Calculated properties

* SnZnO2 (#11): DFT (LDA) m_h* (harmonic average over directions) 1.370 m_e
* GaAl3O6 (#146): MS2 m_h* (harmonic average over directions) 1.798 m_e
* SrPbZr2O6 (#121): WC (remark: doubtful) m_h* (harmonic average over directions) 1.732 m_e
* GeSi4C5 (#119), [110] axis strained uniaxially by -2.4%: DFT-PBEsol m_h* (harmonic average over directions) 0.462 m_e, strain energy 5.794 meV/atom, uniaxial stress (tension positive) -7.103 GPa